| Formula | Symmetry | Theory | Electron band mass [mₑ] |
|---|---|---|---|
| Ca2ZrSnN4 | P2/m | revTPSS | 0.40 |
| triclinic Zr₂BrCl₃I₄ | #1 | rev-vdW-DF2 | 2.57 |